Simulation summary

Mn2F5 [P-1] was studied in r²SCAN+U, where its calculated density equals 3.89 g cm⁻³ and its energy above the lowest-energy combination of other phases equals 21 meV atom⁻¹. In experiments on Mn2F5 (phase not stated), the density is 3.93 g/cm³ (powder, X-ray density from the cell, X-ray diffraction).

Within r²SCAN, MgSrPH [P4/nmm] is found to have a total magnetic moment per atom of 0.0 μB/atom.

CrO3 [Pnma] was studied in r²SCAN+rVV10, where its total magnetic moment per atom equals 0.0 μB/atom.

GaTlO2 [I-42d] was studied in r²SCAN, where its atomic volume equals 16 Å^3/atom.

PtSrF6 [R-3m] was studied in r²SCAN, where its atomic volume equals 13 Å^3/atom.

Ni3LiO6 [R3] was studied in r²SCAN+U, where its calculated density equals 5.19 g cm⁻³.

Within GGA-PBE, EuRe2B6 [Immm] is found to have a largest atom-resolved magnetic moment of 6.47 μ_B, a magnetization of 0.80 T, a magnitude of the spin polarisation of the Fermi-level density of states of 33 % and a lowest energy among non-FM spin configurations, referenced to FM of 8 meV per magnetic atom.

Within r²SCAN, KMgAs [P4/nmm] is found to have an atomic volume of 27 Å^3/atom.

ScNi2SbO6 [R3] was studied in DFT (r²SCAN), where its starting DFT (r2SCAN) gap for G0W0 equals 2.73 eV.

LuNi2O4 [I41/a] was studied in r²SCAN, where its total magnetic moment per atom equals 0.1 μB/atom.

IrAuF8 [P21] was studied in GGA-PBE, where its largest atom-resolved magnetic moment equals 1.12 μ_B, its magnetization equals 0.00 T, its magnitude of the spin polarisation of the Fermi-level density of states equals 0.0 % and its lowest energy among non-FM spin configurations, referenced to FM equals 0.0 meV per magnetic atom.

Within r²SCAN, NiTiAs [P-62m] (ISPIN = 1) is found to have a G-modulus of 84 GPa and a Young's modulus of 217 GPa.

Hg3Cs2Te4 [P42/mbc] was studied in HSE, where its calculated band-gap energy equals 2.0 eV.

Within the RPA on formation and cohesion (on PBEsol's orbitals), anti-Ruddlesden-Popper Ca4Sb2O [I4/mmm] is found to have a ΔEf^RPA of -1.78 eV/atom and a cohesive energy E_coh from ACFDT-RPA of 3.76 eV/atom.

Within r²SCAN+U+rVV10, MnK2Cl4 [I4/mmm] is found to have a largest atom-resolved magnetic moment of 4.43 μ_B, a magnetization of 0.00 T and a lowest energy among non-FM spin configurations, referenced to FM of -38 meV per magnetic atom.

BeCs2SiS4 [F222] was studied in GGA-PBE, where its calculated smallest direct gap equals 3.35 eV.

rhombohedral FeF3 [R-3c] (element: Fe) was studied in r²SCAN, where its range of ⁵⁷Fe Mössbauer isomer shifts across sites equals 0.00 mm/s and its ⁵⁷Fe quadrupole splitting equals 0.04 mm/s.

Within r²SCAN, FeTlSe2 [P3m1] is found to have an energy gain ΔE of the lowest spin order identified, collinear or noncollinear, vs. the candidate's own order of 27.0 meV per magnetic atom, an energy gain of noncollinear order at fixed geometry of 33.8 meV per magnetic atom, a relative spin angle θ for the closest neighbors that are not collinear of 120 °, a noncollinear stabilization energy relative to the most stable collinear configuration of 27.0 meV per magnetic atom, a noncoplanar stabilization energy relative to the most stable coplanar or collinear spin configuration of 0.0 meV per magnetic atom and an energy of the FM state above the lowest magnetic order (collinear or noncollinear) of 294 meV per magnetic atom.

Within r²SCAN, Ti4CrMn6Fe [P-3m1] is found to have a total magnetic moment per atom of 0.9 μB/atom.

Within r²SCAN+U, MnHgRb2F6 [Fm-3m] is found to have a calculated smallest direct gap of 1.05 eV.

Within r²SCAN+rVV10, vacancy-ordered double perovskite SnCs2Cl6 [Fm-3m] is found to have a calculated density of 3.65 g cm⁻³, an energy above the lowest-energy combination of other phases of -95 meV atom⁻¹ and an energy of cohesion of 3.32 eV/atom.

Within GGA-PBE, Os5WTa2B2 [P4/mbm] is found to have an atomic volume of 14 Å^3/atom.

Within r²SCAN, LaMn2Au4 [I4/mmm] is found to have a largest atom-resolved magnetic moment of 4.20 μ_B, a magnetization of 0.00 T, a magnitude of the spin polarisation of the Fermi-level density of states of 0.0 % and a lowest energy among non-FM spin configurations, referenced to FM of -159 meV per magnetic atom.

Rb2CuP3S9 [P21] was studied in HSEsol, where its total magnetic moment per atom equals 0.0 μB/atom.